{"compound": "ZrOsP", "space_group": "#189", "method": "PBEsol", "formation energy [eV atom⁻¹]": -1.01}
{"compound": "SrCa₂In₂Ge", "space_group": "#63", "method": "r2SCAN", "formation energy [eV atom⁻¹]": -0.61}